First-principles data

formula & space group & case & method & remark & result \\
\hline
K2IrCl2Br4 & C2/m, no. 12 & - & DFT-PBEsol & - & average DOS within approximately ±0.2 eV of the Fermi level 0.736 states/eV per atom; spin polarization P close to the Fermi level -43.91 %; largest atomic spin magnetic moment 0.469 μ_B \\
intermetallic Mg4La2PtPd & Amm2, no. 38 & (010)-oriented surface, d_slab = 8.5 Å & WC & - & theoretical band gap 0.00 eV \\
intermetallic CoCuAl12 & Cmmm, no. 65 & - & DFT-r2SCAN & - & volumetric mass density 3.571 g cm⁻³; average nearest-neighbor distance ⟨dNN⟩ 2.668 angstrom; a-axis length 3.951 angstrom; b lattice parameter 26.68 angstrom; lattice constant c 3.936 angstrom; Cu–neighbour distance averaged over the 12 closest atoms 2.603 angstrom \\
Rh2O3(II)-type iron(III) oxide & - & O-site Cl (site 1 of 2), 1/24 substitution & DFT-r2SCAN & - & largest atomic spin magnetic moment 4.036 μ_B \\
Pb3SnS2Se2 & P4/mmm & (110) surface, 6.0 Å film & PET-OMat-S (machine-learned potential) & - & E_surf 0.08 J m-2 \\
CsRbTe3 & Cmc21 & (110) surface, 20.5 Å film & DFT-PBEsol & - & ionization energy 4.01 eV \\
Ta2Co2AlSb & I-42d & (110) surface, 10.2 Å film & r2SCAN+rVV10 & - & ionization energy 4.42 eV \\
strontium bismuth tin oxide (SrBi2SnO6) & R3, no. 146 & neutral Bi-site vacancy (site 1 of 2), 30-atom host supercell, chemical potentials taken from the elemental phases & DFT-r2SCAN & doubtful: two programs disagree under PBEsol & formation enthalpy 4.73 eV \\
Li2ZnSiS4 & I-4, no. 82 & - & DFT-r2SCAN & - & formation enthalpy -1.19 eV per atom \\
titanium niobium carbide (Ti2Nb2C3) & C2/m, no. 12 & (001)-oriented surface, d_slab = 5.3 Å & DFT-PBEsol & - & vacuum work function 3.57 eV \\
SrP4 & P21/c & neutral P interstitial, 30-atom cell, P-rich & r2SCAN+D3(BJ)-ATM & doubtful: it includes the strain energy of another functional's geometry & formation enthalpy 1.03 eV \\
In4Sb3Se & I-42m, no. 121 & Sb-site W (site 2 of 2), 1/12 substitution & DFT-r2SCAN & - & substitutional energy 4.85 eV \\
intermetallic Pd2NiAu3Sn6 & C2/m, no. 12 & - & MACE-MPA-0 (machine-learned potential) & - & volume 21.6 Å³/atom \\
intermetallic Mg3PdCu & Cmcm, no. 63 & neutral Mg-on-Cu antisite, calculated in a cell of 30 atoms & DFT-r2SCAN & - & average outward movement of the atoms coordinating the defect site 0.135 angstrom; max. displacement of host atoms 0.142 angstrom \\
intermetallic Ag3Sn4 & C2/m, no. 12 & - & SevenNet-l3i5 (machine-learned potential) & - & wavenumber of the lowest-lying optical phonon at the Brillouin zone centre (negative if imaginary) 34.65 cm^-1 \\
HfRe2S3Se2Te & Cm, no. 8 & - & rev-vdW-DF2 & - & formation enthalpy -0.70 eV per atom \\
aluminum vanadium oxide (Al2V2O7) & C2/c, no. 15 & (001)-oriented surface, d_slab = 14.5 Å & LDA+U & - & magnetic moment per atom 0.18 μB per atom \\
Ge5Sn2C & Cmm2 & - & DFT-r2SCAN & - & average DOS within approximately ±0.4 eV of the Fermi level 0.137 states/eV per atom \\
tantalum nickel platinum silicide (Ta4NiPt3Si4) & P-43m, no. 215 & - & PET-OMat-S (machine-learned potential) & doubtful: the cell and its end members may not have kept one structure & mixing energy relative to TaPtSi and TaNiSi in the F-43m structure -2.098 meV atom⁻¹ \\
intermetallic Ag2CuAl & P4mm, no. 99 & - & DFT-HSE06 & - & average DOS within approximately ±0.2 eV of the Fermi level 0.212 states/eV per atom; average vF 12.41 10⁵ m/s \\
α-zinc orthovanadate & - & vanadium-site Pb, 1/4 substitution & DFT-r2SCAN & - & largest atomic spin magnetic moment 0.178 μ_B \\
calcium iridium platinum silicide (CaIrPtSi2) & P4/nmm, no. 129 & (100)-oriented surface, d_slab = 6.1 Å & DFT-PBEsol & - & E_surf 1.64 J m-2 \\
intermetallic Ti4Nb3 & P21/m, no. 11 & neutral Ti-site vacancy (site 2 of 4), calculated in a cell of 28 atoms & DFT-PBEsol & - & average DOS within approximately ±0.4 eV of the Fermi level 1.435 states/eV per atom \\
intermetallic Sr2Pd3AuGa4 & P-4m2, no. 115 & Ga-site Zn (site 1 of 3), 1/16 substitution & DFT-r2SCAN & - & average DOS within approximately ±0.4 eV of the Fermi level 0.470 states/eV per atom \\
La3Cu2Zn7 & C2/m & (100) surface, 8.8 Å film & HSE12s & - & average DOS within approximately ±0.2 eV of the Fermi level 0.599 states/eV per atom \\
strontium zirconium oxide (Sr2Zr3O8) & C2/m, no. 12 & O-site H (site 1 of 3), 1/16 substitution & DD-r2SCANH & - & theoretical largest eigenvalue gap in the neighborhood of the Fermi level 4.553 eV; theoretical HOMO-LUMO energy gap ΔEHL 1.950 eV; total spin moment per cell 1 μ_B; largest atomic spin magnetic moment 0.242 μ_B \\
Y8Ge5S & I-4, no. 82 & Ge-site Al (site 2 of 2), 1/10 substitution & DFT-HSE06 & - & substitutional energy 1.48 eV \\
barium calcium tantalum oxide (BaCaTa2O6) & P4/mmm, no. 123 & neutral Ta-site vacancy, calculated in a cell of 40 atoms & DFT-PBEsol & - & average DOS within approximately ±0.4 eV of the Fermi level 0.139 states/eV per atom \\
Ti2NAs & R3m, no. 160 & - & r2SCAN+SOC & - & average DOS within approximately ±0.4 eV of the Fermi level 0.260 states/eV per atom \\
intermetallic Ag3Al7 & C2/m, no. 12 & - & PET-OMAD-S (machine-learned potential) & without LO-TO splitting & highest optical phonon frequency at Γ 309 cm^-1 \\
ordered Ge0.5Si0.5O2 & P-421m, no. 113 & neutral O-site vacancy (next to 2 Ge and 1 Si), 24-atom host supercell, chemical potentials taken from the elemental phases & DFT-r2SCAN & - & formation enthalpy 5.18 eV \\
Ti2TeSe6 & - & nanosheet & DFT-r2SCAN & - & E_vac − E_CBM 5.22 eV \\